First-principles data

[DFT (r2SCAN)] SnTeO4 (#30): occupation n_5p per Te atom = 1.8, tellurium 5p band centre (filled states only, valence band top at zero) = -5.33 eV, occupation n_2p per O atom = 5.0, oxygen 2p band centre (filled states only, valence band top at zero) = -3.44 eV
[DFT (r2SCAN)] SrPd9Pt3 (C2/m): imaginary part of the dielectric constant due to interband transitions at 3 eV = 11, imaginary part of the dielectric constant due to interband transitions at 5 eV = 5.3